First-principles data

Compound, Space group, Theory, Mean atomic volume [A^3/atom]
francium astatide, "Pm-3m, #221", PET-MAD-S 1.6 (machine-learned potential), 60.0